Calculated properties

## oxygen vacancy (V_O) close to the interface between amorphous Al2O3 and amorphous InGa3Zn2O8, 1.2 Å from interface 1 on the amorphous Al2O3 side
DFT-HSE06 results
remark: one site in one model; a metastable level; includes a wider rearrangement of the stack; this method missed its lab check
(+1/0) charge transition level above the a-InGa3Zn2O8 VBM: 2.69 eV

## an O vacancy near the interface of amorphous HfO2 on amorphous InGa3Zn2O8, 0.9 Å into the amorphous HfO2 from interface 2, at a site bonded to 2 Hf + 1 Zn
DFT-r2SCAN results
remark: one site in one model; one charge is only metastable; not converged with the cell's size; the same calculation in HSE06 missed its lab check
(+1/0) charge transition level above the a-InGa3Zn2O8 VBM: 2.01 eV